Crystal & Space group & System & Method & Remark & Surface energy σ [J/m2] & measured \\
\hline
B1 KF(001) & - & 10.8 Å thick & WC & doubtful: it includes the strain energy of another functional's geometry & 0.19 & - \\
CsCl-type MoTa(110) & - & 4.5 Å thick & EAM (force field) & - & 2.14 & - \\
NiCo2Ti3Si3(110) & Amm2 & 5.2 Å thick & PBEsol & - & 2.86 & - \\
In2BAs3 & Imm2 & (100) surface, 3.9 Å film & PET-OMAD-S (machine-learned potential) & - & 0.42 & - \\
B11 ZrAg & P4/nmm & (001) surface, 19.6 Å film & r2SCAN & doubtful: it includes the strain energy of another functional's geometry & 2.48 & - \\
NbTiSi4(010) & Amm2 & 5.3 Å thick & PBE & doubtful: it includes the strain energy of another functional's geometry & 1.95 & - \\
YRu2P2 & I4/mmm & (100) surface, 8.0 Å film & r2SCAN+SOC & doubtful: it includes the strain energy of another functional's geometry & 2.01 & - \\
bcc Fe & Im-3m & (111) surface, 4.0 Å film & optB88-vdW & doubtful: it includes the strain energy of another functional's geometry & 3.07 & Fe (Im-3m): mean surface energy 1.95 J/m² \\
Fe5Ni & Cmmm & (010) surface, 6.0 Å film & MEAM (force field) & - & 2.33 & - \\
GaInS3(10-10) & R32 & 7.4 Å thick & PBE & doubtful: it includes the strain energy of another functional's geometry & -0.02 & - \\
beta-Ga2O3 & C2/m & (100) surface, 12.1 Å film & PBE & - & 0.47 & - \\
orthorhombic PtSi(001) & - & 5.9 Å thick & rev-vdW-DF2 & doubtful: it includes the strain energy of another functional's geometry & 1.79 & - \\
wurtzite ZnS & P63mc & (11-20) surface, 5.7 Å film & PBEsol & - & 0.52 & - \\
Ti2CaSrO6(100) & I-42m & 10.8 Å thick & PBE & doubtful: it includes the strain energy of another functional's geometry & 0.87 & - \\
ZnMg4O5(110) & I4/mmm & 6.3 Å thick & MACE-MPA-0+D3(BJ) (machine-learned potential) & - & 1.19 & - \\
Mg3ZnO4 & R-3m & (11-20) surface, 7.5 Å film & r2SCAN & - & 2.28 & - \\
Al4TaTi(010) & Amm2 & 7.9 Å thick & SevenNet-l3i5 (machine-learned potential) & - & 1.76 & - \\
Ir2SbAsS2(001) & P21 & 11.8 Å thick & PBE & doubtful: it includes the strain energy of another functional's geometry & 1.14 & - \\
wurtzite ZnTe(10-10) & - & 7.4 Å thick & SevenNet-0+D3(BJ) (machine-learned potential) & - & 0.40 & ZnTe (F-43m): surface energy 0.56 J/m² ((110) face, fracture energy, fracture experiments) \\
W2GeSi3(010) & Amm2 & 9.1 Å thick & PBEsol & - & 2.35 & - \\
Sn2CdAu(10-10) & P-3m1 & 7.8 Å thick & PBEsol & - & 0.59 & - \\
Nb2CN(11-20) & R-3m & 6.3 Å thick & PET-OMAD-S (machine-learned potential) & - & 2.85 & - \\
vacancy-ordered double perovskite Cs2SnCl6 & Fm-3m & (111) surface, 18.6 Å film & revTPSS & doubtful: it includes the strain energy of another functional's geometry & 0.04 & - \\
ZnCdTe2(010) & Cm & 8.8 Å thick & PBE & doubtful: it includes the strain energy of another functional's geometry & 0.20 & - \\